{"formula": "AlBa3S4Br", "sg": "Pnma", "xc": "r2SCAN+rVV10", "average Bader volume of Ba [Å³]": 26.6, "average Bader volume of Al [Å³]": 4.8, "average Bader volume of S [Å³]": 32.9, "average Bader volume of Br [Å³]": 35.5}
{"formula": "Ti4CSe5", "sg": "C2/m", "xc": "DFT-r2SCAN", "average Bader volume of Ti [Å³]": 9.5, "average Bader volume of C [Å³]": 15.2, "average Bader volume of Se [Å³]": 26.3}
{"formula": "C11H13ClN2O", "sg": "P-1", "xc": "r2SCAN+rVV10", "average Bader volume of C [Å³]": 10.1, "average Bader volume of H [Å³]": 5.7, "average Bader volume of O [Å³]": 16.6, "average Bader volume of N [Å³]": 10.8, "average Bader volume of Cl [Å³]": 35.0}
{"formula": "CeRb3Br6", "sg": "P21/c", "xc": "r2SCAN+U", "average Bader volume of Rb [Å³]": 30.3, "average Bader volume of Ce [Å³]": 21.0, "average Bader volume of Br [Å³]": 46.7}
{"formula": "RuSc6Sb2", "sg": "P-62m", "xc": "DFT-r2SCAN", "average Bader volume of Sc [Å³]": 13.6, "average Bader volume of Ru [Å³]": 40.2, "average Bader volume of Sb [Å³]": 39.5}
{"formula": "RhCa2SrBa", "sg": "P4/mmm", "xc": "DFT-r2SCAN", "average Bader volume of Ba [Å³]": 47.1, "average Bader volume of Sr [Å³]": 27.9, "average Bader volume of Ca [Å³]": 23.4, "average Bader volume of Rh [Å³]": 71.0}
{"formula": "BaAg2Cs2Cl6", "sg": "C2/m", "xc": "r2SCAN+rVV10", "average Bader volume of Cs [Å³]": 40.6, "average Bader volume of Ag [Å³]": 23.6, "average Bader volume of Ba [Å³]": 27.5, "average Bader volume of Cl [Å³]": 35.1}
{"formula": "Mg2La3Sb6", "sg": "C2/m", "xc": "r2SCAN+rVV10", "average Bader volume of La [Å³]": 23.9, "average Bader volume of Mg [Å³]": 7.9, "average Bader volume of Sb [Å³]": 40.0}
{"formula": "ZrSc4Sb5", "sg": "Immm", "xc": "r2SCAN+rVV10", "average Bader volume of Sc [Å³]": 12.2, "average Bader volume of Zr [Å³]": 16.2, "average Bader volume of Sb [Å³]": 37.0}
{"formula": "caustic soda", "sg": "P21/m", "xc": "r2SCAN+rVV10", "average Bader volume of Na [Å³]": 8.2, "average Bader volume of O [Å³]": 18.3, "average Bader volume of H [Å³]": 2.5}
{"formula": "Pt3PdMg2Si4", "sg": "P-4m2", "xc": "DFT-r2SCAN", "average Bader volume of Mg [Å³]": 6.4, "average Bader volume of Pd [Å³]": 18.2, "average Bader volume of Pt [Å³]": 26.8, "average Bader volume of Si [Å³]": 12.6}
{"formula": "TaTi2Hf", "sg": "P4/mmm", "xc": "DFT-r2SCAN", "average Bader volume of Hf [Å³]": 23.0, "average Bader volume of Ti [Å³]": 13.8, "average Bader volume of Ta [Å³]": 25.3}
{"formula": "Y2MoO6", "sg": "I41/acd", "xc": "DFT-r2SCAN", "average Bader volume of Y [Å³]": 12.4, "average Bader volume of Mo [Å³]": 9.4, "average Bader volume of O [Å³]": 13.6}
{"formula": "PdAg2Cs3Br9", "sg": "P-3m1", "xc": "r2SCAN+rVV10", "average Bader volume of Cs [Å³]": 36.2, "average Bader volume of Ag [Å³]": 17.6, "average Bader volume of Pd [Å³]": 15.4, "average Bader volume of Br [Å³]": 33.0}
{"formula": "SnRuCoSc", "sg": "F-43m", "xc": "DFT-r2SCAN", "average Bader volume of Sc [Å³]": 9.8, "average Bader volume of Co [Å³]": 14.7, "average Bader volume of Ru [Å³]": 19.9, "average Bader volume of Sn [Å³]": 17.8}
{"formula": "V6FeNi", "sg": "Pm-3", "xc": "DFT-r2SCAN", "average Bader volume of V [Å³]": 11.3, "average Bader volume of Fe [Å³]": 16.1, "average Bader volume of Ni [Å³]": 15.9}
{"formula": "C7H5NdO7S", "sg": "P-1", "xc": "r2SCAN+rVV10", "average Bader volume of Nd [Å³]": 16.2, "average Bader volume of H [Å³]": 4.6, "average Bader volume of C [Å³]": 9.7, "average Bader volume of O [Å³]": 15.8, "average Bader volume of S [Å³]": 5.2}
{"formula": "FeNiS4", "sg": "P21/c", "xc": "DFT-r2SCAN", "average Bader volume of Ni [Å³]": 10.0, "average Bader volume of Fe [Å³]": 9.4, "average Bader volume of S [Å³]": 16.4}
{"formula": "kappa-FeMo4Zr9", "xc": "DFT-r2SCAN", "average Bader volume of Zr [Å³]": 18.7, "average Bader volume of Mo [Å³]": 22.8, "average Bader volume of Fe [Å³]": 22.9}
{"formula": "BiMgBa2As", "sg": "Cmc21", "xc": "r2SCAN+rVV10", "average Bader volume of Ba [Å³]": 31.5, "average Bader volume of Mg [Å³]": 8.9, "average Bader volume of Bi [Å³]": 56.4, "average Bader volume of As [Å³]": 51.7}
{"formula": "Al2CuPd", "sg": "P4/mmm", "xc": "DFT-r2SCAN", "average Bader volume of Pd [Å³]": 21.9, "average Bader volume of Cu [Å³]": 17.7, "average Bader volume of Al [Å³]": 7.3}
{"formula": "Hg2AgCs2Br8", "sg": "C2/m", "xc": "r2SCAN+rVV10", "average Bader volume of Cs [Å³]": 35.7, "average Bader volume of Ag [Å³]": 20.2, "average Bader volume of Hg [Å³]": 24.9, "average Bader volume of Br [Å³]": 36.4}
{"formula": "Na5CuF8", "sg": "Cmmm", "xc": "DFT-r2SCAN", "average Bader volume of Na [Å³]": 8.2, "average Bader volume of Cu [Å³]": 7.0, "average Bader volume of F [Å³]": 16.7}
{"formula": "hexagonal rubidium nickel trifluoride", "sg": "P63/mmc", "xc": "r2SCAN+U", "average Bader volume of Rb [Å³]": 22.3, "average Bader volume of Ni [Å³]": 8.7, "average Bader volume of F [Å³]": 13.2}
{"formula": "Sc4SiN2S", "sg": "P-6m2", "xc": "DFT-r2SCAN", "average Bader volume of Sc [Å³]": 9.9, "average Bader volume of Si [Å³]": 26.4, "average Bader volume of N [Å³]": 15.0, "average Bader volume of S [Å³]": 21.7}
{"formula": "LiErGe", "sg": "P-62m", "xc": "DFT-r2SCAN", "average Bader volume of Li [Å³]": 3.5, "average Bader volume of Er [Å³]": 18.1, "average Bader volume of Ge [Å³]": 37.5}
{"formula": "Cs3HfF7", "sg": "Cm", "xc": "DFT-r2SCAN", "average Bader volume of Cs [Å³]": 36.7, "average Bader volume of Hf [Å³]": 9.5, "average Bader volume of F [Å³]": 16.2}
{"formula": "CaCuZn2", "sg": "R3m", "xc": "DFT-r2SCAN", "average Bader volume of Ca [Å³]": 15.8, "average Bader volume of Cu [Å³]": 20.5, "average Bader volume of Zn [Å³]": 21.2}
{"formula": "Au3Nb4Ta2C3", "sg": "C2/c", "xc": "DFT-r2SCAN", "average Bader volume of Ta [Å³]": 13.0, "average Bader volume of Nb [Å³]": 12.9, "average Bader volume of Au [Å³]": 22.5, "average Bader volume of C [Å³]": 11.2}
{"formula": "BeN2H6Cl2", "sg": "P21/c", "xc": "r2SCAN+rVV10", "average Bader volume of Be [Å³]": 1.6, "average Bader volume of N [Å³]": 16.1, "average Bader volume of H [Å³]": 3.5, "average Bader volume of Cl [Å³]": 33.2}
{"formula": "BeHgS2", "sg": "Pmn21", "xc": "DFT-r2SCAN", "average Bader volume of Hg [Å³]": 22.8, "average Bader volume of Be [Å³]": 2.1, "average Bader volume of S [Å³]": 26.1}
{"formula": "Al7AuBa2", "sg": "P-4m2", "xc": "DFT-r2SCAN", "average Bader volume of Ba [Å³]": 26.4, "average Bader volume of Au [Å³]": 32.2, "average Bader volume of Al [Å³]": 21.2}